Calculated properties

| formula | space group | method | states at Fermi level with spin-orbit coupling [per eV per atom] |
|---|---|---|---|
| Sc8GaTe3 | Pm | r2SCAN meta-GGA | 0.65 |